a-Ga-Zn-O (cation ratio Ga:Zn = 1:2), Zn atom (bonded to 4 O at 1.93 to 2.04 Å) (the lower in coupling of 2 such), defect-free, quenched sample 4 by HSE06 on r²SCAN geometries (remark: such values missed their lab check; a learned potential made the glass) => quadrupole coupling C_Q of ⁶⁷Zn -14.9 MHz
a-Ga-Zn-O (cation ratio Ga:Zn = 1:5), Zn atom (neighbours O at 1.94 and 2.13 Å; H at 1.70 Å; nearest metal Zn at 2.43 Å; 1.61 Å from the defect) at an O vacancy with one H 2.4 Å away (charge -1; as H on metal; the missing O was bonded to 4 Zn; the metals nearest to the vacant site are Zn at 1.6 Å, Zn at 1.6 Å, Zn at 1.8 Å, Zn at 2.3 Å and Zn at 3.2 Å) by LAK on r²SCAN geometries (remark: such values missed their lab check; a learned potential made the glass; the structure isn't a minimum in HSE06; it may ionize in a larger cell; metals trap two of the electrons, and in HSE06 such forms are almost never as stable as charge +1) => quadrupole coupling C_Q of ⁶⁷Zn 16.3 MHz, field-gradient asymmetry η 0.63
a-InGaZnO (In:Ga:Zn = 1:2:1), Zn atom (bonded to 4 O; 3.83 Å from the defect) at interstitial H (charge -1; as H on metal; nearest metals Ga at 1.7 Å, In at 2.1 Å, Zn at 3.5 Å, Ga at 3.6 Å and Ga at 3.8 Å) by LAK on r²SCAN geometries (remark: such values missed their lab check; a learned potential made the glass; usually not the lowest form at this charge; includes a lasting rearrangement of the glass) => quadrupole coupling C_Q of ⁶⁷Zn 27.0 MHz
a-Ga-Zn-O (cation ratio Ga:Zn = 1:1), Zn atom (bonded to 5 O at 1.98 to 2.35 Å), defect-free, quenched sample 5 by r2SCAN (remark: such values missed their lab check; a learned potential made the glass) => quadrupole coupling C_Q of ⁶⁷Zn -22.8 MHz, field-gradient asymmetry η 0.28
a-InGaZnO (In:Ga:Zn = 2:1:3), Zn atom (bonded to 4 O at 1.89 to 2.00 Å), defect-free, quenched sample 3 by r2SCAN (remark: such values missed their lab check; a learned potential made the glass) => quadrupole coupling C_Q of ⁶⁷Zn -19.4 MHz, field-gradient asymmetry η 0.82
a-In-Zn-O (cation ratio In:Zn = 1:1), Zn atom (bonded to 4 O; 2.08 Å from the defect) at an O vacancy (charge 0; the missing O was bonded to 2 In and 2 Zn; nearest metals In at 1.7 Å, In at 2.0 Å, Zn at 2.1 Å, Zn at 2.5 Å and In at 3.6 Å) by LAK on r²SCAN geometries (remark: such values missed their lab check; a learned potential made the glass) => quadrupole coupling C_Q of ⁶⁷Zn 26.4 MHz
a-InGaZnO (In:Ga:Zn = 1:1:2), Zn atom (neighbours O at 1.94, 1.99 and 2.03 Å; H at 1.67 Å; nearest metal Zn at 2.69 Å; 1.67 Å from the defect) at an O vacancy with one H 2.1 Å away (charge -1; as H on metal; the missing O was bonded to 1 Ga and 3 Zn; the metals nearest to the vacant site are Ga at 1.5 Å, Zn at 1.7 Å, Zn at 1.8 Å, Zn at 2.0 Å and Zn at 3.3 Å) by r2SCAN (remark: such values missed their lab check; a learned potential made the glass; it may ionize in a larger cell; metals trap two of the electrons, and in HSE06 such forms are almost never as stable as charge +1) => quadrupole coupling C_Q of ⁶⁷Zn 10.8 MHz, field-gradient asymmetry η 0.81
amorphous In-Zn oxide (In:Zn = 2:1), Zn atom (bonded to 5 O; to 4 O without the defect; 3.90 Å from the defect) at an O vacancy (charge +2; the missing O was bonded to 4 In; nearest metals In at 2.4 Å, In at 2.4 Å, In at 2.7 Å, In at 2.9 Å and Zn at 3.6 Å) by r2SCAN (remark: such values missed their lab check; a learned potential made the glass) => quadrupole coupling C_Q of ⁶⁷Zn -26.1 MHz, field-gradient asymmetry η 0.82
a-InGaZnO (In:Ga:Zn = 1:3:6), Zn atom (bonded to 4 O; 3.10 Å from the defect) at interstitial H (charge -1; as H on metal; nearest metals Zn at 1.7 Å, Zn at 1.7 Å, Ga at 2.9 Å, Zn at 3.1 Å and Ga at 3.4 Å) by r2SCAN (remark: such values missed their lab check; a learned potential made the glass; usually not the lowest form at this charge; the sign means little, as η is near 1) => quadrupole coupling C_Q of ⁶⁷Zn 14.3 MHz, field-gradient asymmetry η 0.91
a-InGaZnO (In:Ga:Zn = 5:1:6), Zn atom (bonded to 5 O; to 4 O without the defect; 3.63 Å from the defect) at an O vacancy with one H 2.5 Å away (charge -1; as H on metal; the missing O was bonded to 2 In and 2 Zn; the metals nearest to the vacant site are In at 1.6 Å, In at 1.9 Å, In at 2.5 Å, Zn at 2.5 Å and Zn at 2.8 Å) by HSE06 on r²SCAN geometries (remark: such values missed their lab check; a learned potential made the glass; it may ionize in a larger cell; metals trap two of the electrons, and in HSE06 such forms are almost never as stable as charge +1; includes a lasting rearrangement of the glass; the sign means little, as η is near 1) => quadrupole coupling C_Q of ⁶⁷Zn -13.5 MHz
a-InGaZnO (In:Ga:Zn = 1:3:2), Zn atom (with a share of the trapped electrons; neighbours O at 1.97, 2.04 and 2.13 Å; nearest metal In at 2.57 Å; 2.4 Å from the defect) at interstitial H (charge -1; as a hydroxyl; nearest metals Zn at 2.4 Å, Zn at 2.4 Å, Zn at 2.4 Å, Ga at 2.6 Å and In at 2.7 Å) by r2SCAN (remark: such values missed their lab check; a learned potential made the glass; metals trap two of the electrons, and in HSE06 such forms are almost never as stable as charge +1; includes a lasting rearrangement of the glass) => quadrupole coupling C_Q of ⁶⁷Zn 15.9 MHz, field-gradient asymmetry η 0.89
InGaZnO4 in the amorphous state, Zn atom (bonded to 3 O; 3.94 Å from the defect) at an O vacancy (charge +2; the missing O was bonded to 3 In; nearest metals In at 2.1 Å, In at 2.2 Å, In at 2.4 Å, Ga at 3.2 Å and In at 3.3 Å) by LAK on r²SCAN geometries (remark: such values missed their lab check; a learned potential made the glass) => quadrupole coupling C_Q of ⁶⁷Zn 53.7 MHz